DFT results

r²SCAN run on Al2Cu in I4/mcm, tetragonal, Ar hopping between interstitial positions, highest-lying saddle configuration for diffusion in 3D, argon neighboured by 4 Al and 2 Cu, host aluminum dislodged from lattice sites finished: vibrational energy ħω of Ar in the fixed host (lower of two modes across the path) = 27 meV, vibrational energy ħω of Ar in the fixed host (higher of two modes across the path) = 29 meV
r²SCAN run on Cu in Fm-3m, cubic, Ar_i, most stable site, Ar takes a site of Cu and pushes that atom out, Ar next to 13 Cu, host Cu displaced off the lattice sites finished: vibrational energy ħω of Ar in the fixed host (lowest of three modes) = 20 meV, vibrational energy ħω of Ar in the fixed host (middle of three modes) = 20 meV, vibrational energy ħω of Ar in the fixed host (highest of three modes) = 23 meV